DFT results

Q: What does LAK on r²SCAN geometries give for an O atom (bonded to 2 Ga and 1 Zn; 2.95 Å from the defect) at an O vacancy holding one H (charge -1; as H on metal; the missing O was bonded to 1 In and 2 Ga; nearest metals Ga at 1.6 Å, In at 2.3 Å, Ga at 2.6 Å, Zn at 3.5 Å and Ga at 3.5 Å) in amorphous InGaZnO4 of low density (5.53 g/cm³) (remark: such values missed their lab check; a learned potential made the glass; metals trap two of the electrons, and in HSE06 such forms are almost never as stable as charge +1; includes a lasting rearrangement of the glass)?
A: The ¹⁷O QCC (C_Q) is 4.74 MHz.